{"formula": "wurtzite gallium nitride", "case": "complex of substitutional boron on the gallium site and an interstitial beryllium atom (B_Ga–Beᵢ), charge 0, C1 but nearly Cs symmetry, local vibrational mode: the 6th highest of 13, mostly of atoms other than the defect's B and Be", "xc": "r2SCAN", "remark": "may lie within the host's longitudinal optical band", "squared amplitude of the normalised mass-weighted eigenvector on one N atom at a distance of 1.43 Å from the defect B": 0.42, "fraction of the mode's kinetic energy on an N atom 1.52 Å from the defect's B (larger fraction of 2 such atoms)": 0.21, "proportion of the vibrational mode's kinetic energy carried by an N neighbour 1.52 Å away from the B of the defect (lesser share of 2 such neighbours)": 0.21, "KE(defect B)/KE(mode)": 0.04}
{"formula": "cubic yttria", "sg": "Ia3̄", "case": "complex of substitutional aluminum on the yttrium site and an oxygen interstitial (Al_Y–Oᵢ), charge 0, C1 symmetry, local vibrational mode: the highest of 2, mainly a stretch of O-O", "xc": "r2SCAN", "fractional contribution to the kinetic energy of the mode from one oxygen atom located 1.49 Å from the defect oxygen": 0.54, "KE(defect O)/KE(mode)": 0.45, "angle of the mode eigenvector to a ⟨110⟩ axis at the defect's oxygen atom [degrees]": 9}
{"formula": "HfO2", "sg": "Pca21", "case": "Al on Hf's site next to N on O's site, charge +1, at a 3-fold site of O, C1 symmetry, local vibrational mode: the only one, mainly a stretch of O-N", "xc": "r2SCAN", "squared amplitude of the normalised mass-weighted eigenvector on one O atom at a distance of 1.43 Å from the defect N": 0.50, "KE(defect N)/KE(mode)": 0.49}
{"formula": "2H-tungsten diselenide", "case": "complex of substitutional tantalum on the tungsten site and an interstitial hydrogen atom (Ta_W–Hᵢ), 2H polytype, at the measured lattice, charge 0, C2v symmetry, local vibrational mode: the highest of 3", "xc": "r2SCAN", "KE(defect H)/KE(mode)": 1, "polar angle θ of the displacement relative to c (defect H) [degrees]": 90}
{"formula": "bixbyite In2O3", "sg": "Ia-3", "case": "Ge on In's site next to Si on In's site, charge +2, C1 symmetry, local vibrational mode: the 3rd highest of 5 found about its light atoms", "xc": "r2SCAN", "KE(defect Si)/KE(mode)": 0.46, "fraction of the mode's kinetic energy on an O atom 1.70 Å from the defect's Si (larger fraction of 2 such atoms)": 0.26, "proportion of the vibrational mode's kinetic energy carried by an O neighbour 1.70 Å away from the Si of the defect (lesser share of 2 such neighbours)": 0.13, "squared amplitude of the normalised mass-weighted eigenvector on one O atom at a distance of 1.69 Å from the defect Si": 0.03, "fraction of the mode's kinetic energy on a nearby O atom": 0.02, "angle of the mode eigenvector to a ⟨110⟩ axis at the defect's silicon atom [degrees]": 14}
{"formula": "wurtzite beryllium oxide", "case": "complex of a vacant oxygen site and an interstitial hydrogen atom (Va_O–Hᵢ), charge -1, Cs symmetry, local vibrational mode: the 3rd highest of 3", "xc": "r2SCAN", "KE(defect H)/KE(mode)": 0.92, "polar angle θ of the displacement relative to c (defect H) [degrees]": 4}
{"formula": "wurtzite zinc oxide", "sg": "P6₃mc", "case": "complex of substitutional silicon on the zinc site and a vacant zinc site (SiZn–VZn), charge 0, C1 symmetry, local vibrational mode: the 5th highest of 5 found about its light atoms, mostly of atoms other than the defect's Si, in a phonon gap", "xc": "r2SCAN", "remark": "further local modes may be missing", "squared amplitude of the normalised mass-weighted eigenvector on one O atom at a distance of 1.62 Å from the defect Si": 0.26, "fraction of the mode's kinetic energy on an O atom 1.67 Å from the defect's Si (larger fraction of 2 such atoms)": 0.22, "proportion of the vibrational mode's kinetic energy carried by an O neighbour 1.67 Å away from the Si of the defect (lesser share of 2 such neighbours)": 0.17, "KE(defect Si)/KE(mode)": 0.07, "modal KE fraction (nearby Zn, higher value of 2)": 0.07, "fraction of the mode's kinetic energy on a nearby Zn atom (smaller contribution of 2 such atoms)": 0.07}
{"formula": "2H-molybdenum disulphide", "case": "complex of substitutional nitrogen on the sulfur site and substitutional selenium on the sulfur site (NS–SeS), 2H polytype, at the measured lattice, charge 0, C1 symmetry, local vibrational mode: the highest of 4", "xc": "r2SCAN", "KE(defect N)/KE(mode)": 0.87, "higher of the kinetic energy distribution (KED) fractions for the 2 molybdenum atoms 2.00 Å from the defect's nitrogen": 0.03, "lower of the kinetic energy distribution (KED) fractions for the 2 molybdenum atoms 2.00 Å from the defect's nitrogen": 0.03, "fractional contribution to the mode kinetic energy from a Mo neighbour 2.01 Å away from the N of the defect": 0.02, "polar angle θ of the displacement relative to c (defect N) [degrees]": 4}